r2SCAN+rVV10 run on orthorhombic In1 K3 Sn1 (Cmc21, No. 36) finished: modulus of elasticity in shear = 6 GPa, Young's modulus E = 16 GPa
r2SCAN+rVV10 run on triclinic Pd1 Pt3 Se8 Th2 (P-1, No. 2) finished: modulus of elasticity in shear = 18 GPa, Young's modulus E = 49 GPa